DFT results

* monoclinic Ag$_{2}$Pt$_{7}$La$_{3}$ (space group C2/m), neutral Ag vacancy, 36-atom cell: optPBE-vdW density of electronic states g(E) within roughly 0.4 eV on either side of the Fermi level 0.543 states/eV per atom
* monoclinic Ni$_{4}$Pt$_{3}$Co (space group Cm): hybrid DFT (HSE06) density of electronic states g(E) within roughly 0.4 eV on either side of the Fermi level 0.306 states/eV per atom, spin polarization near E$_{F}$ -37.86 %, highest spin moment of any atom 2.256 μ_B
* hexagonal Al$_{5}$Co$_{2}$ (space group P6$_{3}$/mmc): r2SCAN+rVV10 density of electronic states g(E) within roughly 0.4 eV on either side of the Fermi level 0.254 states/eV per atom
* monoclinic Sn$_{8}$AgCuPd$_{4}$ (space group C2/m): DFT (r2SCAN) density of electronic states g(E) within roughly 0.4 eV on either side of the Fermi level 0.357 states/eV per atom
* hexagonal Ti$_{5}$Ge$_{3}$ (space group P6$_{3}$/mcm), Y-for-Ti substitution (15-fold site), 1 in 20: DFT (r2SCAN) density of electronic states g(E) within roughly 0.4 eV on either side of the Fermi level 0.671 states/eV per atom
* Ta5W (space group Cmmm), neutral Ta vacancy (next to 12 Ta and 2 W), 24-atom cell: hybrid DFT (HSE06) density of electronic states g(E) within roughly 0.4 eV on either side of the Fermi level 0.861 states/eV per atom
* tetragonal In$_{2}$Ti$_{4}$Hf$_{2}$C (space group I4/mmm), neutral Hf interstitial, 36-atom cell: hybrid DFT (HSE06) density of electronic states g(E) within roughly 0.4 eV on either side of the Fermi level 0.579 states/eV per atom
* cubic uranium trisilicide (space group Pm$\bar{3}$m), Hf-for-U substitution, 25% Hf: LDA+SOC density of electronic states g(E) within roughly 0.4 eV on either side of the Fermi level 0.699 states/eV per atom